DFT results

Q: What does r²SCAN give for a neutral Ti vacancy (12-fold site) in Ti6CoS2 (P31m) (27-atom cell)?
A: The average outward movement of the atoms coordinating the defect site is -0.065 Å and the greatest distance moved by any host atom is 0.275 Å.

Task: estimate the HSE result for a neutral O vacancy (site 1 of 5) in Lu2Si2O7 (P21/m) (44-atom cell).
Answer: average outward movement of the atoms coordinating the defect site -0.243 Å and greatest distance moved by any host atom 0.263 Å